Simulation summary

At the DFT (r2SCAN) level, monoclinic PdSeO4 (C2/c, no. 15) shows an atomic volume of 15.3 A^3/atom.